crystal; system; theory; remark; calculated band gap (counting any defect levels) [eV]
Be/Hf co-substituted wurtzite GaN with cation-site fractions of 4.17% Be and 4.17% Hf; fully relaxed Ga44Be2Hf2N48 supercell, one special quasi-random structure; HSE06 on r²SCAN+rVV10 geometries; this method missed its lab check; 3.3
Ba,Nb co-doped antipolar orthorhombic Pbca HfO2 with 3.12% Ba and 6.25% Nb on the cation sites; fully relaxed Hf29Nb2BaO64 supercell, one special quasi-random structure; LDA; not checked against measurements; 2.7